formula; space group; case; functional; calculated bandgap [eV]
Al6 As2 P1 Sb3; P1; in the Ga6PAs2Sb3 lattice; LDA; 0.60